Q: What does DFT (PBEsol) give for the (110) surface of AlSb (F-43m) (13.1 Å film)?
A: The surface energy is 0.63 J/m2.

Q: What does rigid-ion Morse (force field) give for anatase-type ZrO₂(100) (#141) (film 8.1 angstroms in thickness)?
A: The surface energy is 2.04 J/m2.
In the lab, ZrO2 (amorphous) shows a mean surface energy of 0.7 J/m² (surface enthalpy, derived from calorimetric data).

Task: estimate the DFT-LDA result for ordered Cd₀.₅Hg₀.₅Te(11-20) (#156) (film 11.5 angstroms in thickness) (remark: doubtful: it includes the strain energy of another functional's geometry).
Answer: surface energy 0.26 J/m2

Q: What does PET-OMAD-S (machine-learned potential) give for ZrSiS(100) (#129) (film 5.3 angstroms in thickness)?
A: The surface energy is 1.87 J/m2.

Q: What does DFT (PBEsol) give for NiTiGe₂(100) (#31) (film 5.8 angstroms in thickness)?
A: The surface energy is 1.32 J/m2.

Task: estimate the PBE+D3(BJ)-ATM result for KCl(110) (film 11.3 angstroms in thickness).
Answer: surface energy 0.36 J/m2
Experimentally, KCl (Fm-3m) has a surface energy of 0.11 J/m² (298 K).

Task: estimate the PET-MAD-S 1.6 (machine-learned potential) result for PtSc₂(001) (#62) (film 4.1 angstroms in thickness).
Answer: surface energy 1.19 J/m2

Q: What does DFT (PBEsol) give for Al₃NiRu(110) (#107) (film 8.6 angstroms in thickness)?
A: The surface energy is 1.78 J/m2.

Q: What does DFT (PBE) give for the (11-20) surface of Ga3P2As (P3m1) (3.9 Å film)?
A: The surface energy is 0.51 J/m2.

Task: estimate the PET-OMAD-S (machine-learned potential) result for the (010) surface of cotunnite (PbCl2) (Pnma) (9.0 Å film).
Answer: surface energy 0.13 J/m2

Task: estimate the DFT (PBE) result for ordered Mg₀.₅Zn₀.₅O(11-20) (#187) (film 5.3 angstroms in thickness).
Answer: surface energy 1.06 J/m2

Task: estimate the r2SCAN meta-GGA result for bct In(100) (film 16.8 angstroms in thickness).
Answer: surface energy 0.38 J/m2
When In (I4/mmm) is measured, the mean surface energy is 0.674 J/m² (high temperature, near melting point).

Q: What does PET-OMat-S (machine-learned potential) give for MAX-phase AlTi₂N(11-20) (film 7.5 angstroms in thickness)?
A: The surface energy is 2.20 J/m2.

Q: What does r2SCAN meta-GGA give for corundum-type Ga₂O₃(0001) (film 6.7 angstroms in thickness)?
A: The surface energy is 1.19 J/m2.

Task: estimate the DFT (PBEsol) result for PtTaSi₂(100) (#31) (film 5.2 angstroms in thickness).
Answer: surface energy 1.99 J/m2

Task: estimate the DFT (PBE) result for ordered Hf₀.₅Ti₀.₅O₂(100) (#12) (film 15.4 angstroms in thickness).
Answer: surface energy 0.92 J/m2